| crystal | symmetry | case | theory | remark | effective activation energy for diffusion via the Ca interstitial at 300 °C (formation + migration) [eV] |
|---|---|---|---|---|---|
| CaAl2 | Fd-3m | 0.2 atomic percent excess aluminum | RPBE + dilute-defect thermodynamics | the same calculation in r2SCAN missed its lab check on diffusion in compounds; a lower path may exist | 5.73 |